## Mg₂Sn₃O₈ in P4₃32
DFT-HSE06 results
calculated minimum direct energy gap: 4.22 eV